Calculated properties

## GaAlB₂Sb₄ in Cm, monoclinic
DFT-PBEsol results
volume: 23 Å³ per atom

## HfIrCuIn in F-43m
rSCAN results
volume: 17 Å³ per atom

## Rb₂ZnO₂ in I4/mmm, tetragonal
DFT-HSE06 results
calculated band gap: 3.4 eV

## TiCoIrSn in I-4m2
SevenNet-0 (machine-learned potential) results
remark: doubtful: it relaxed to a cell whose proportions differ from the given one's by over 8%
elastic constant C44: 34.01 GPa
Poisson's ratio (Hill average): 0.450
longitudinal speed of sound in a polycrystal: 4.227 km/s
transverse speed of sound in a polycrystal: 1.280 km/s
elastic Debye temperature: 174.8 K

## Nb4CN3 in Fmm2
DFT-HSE06 results
longitudinal speed of sound in a polycrystal: 8.750 km/s
transverse speed of sound in a polycrystal: 5.172 km/s
elastic Debye temperature: 771.8 K

## Mg₃ZnO₄ in Imm2, orthorhombic
DFT-HSE06 results
calculated band gap: 4.2 eV

## Hf₂SnSe₆ in P3̄m1, trigonal, (0001) plane strained biaxially by +0.5%
HSE06+D3 results
lowest optical phonon at the zone centre (negative if imaginary): 13.96 cm⁻¹

## TiSn in I4/mmm, tetragonal
DFT-PBEsol results
density: 6.574 g/cm³
mean distance to the nearest neighbour: 2.812 Å
lattice constant a: 3.338 Å
lattice constant c: 15.11 Å
mean distance from the Ti site to its 13 nearest neighbours: 2.992 Å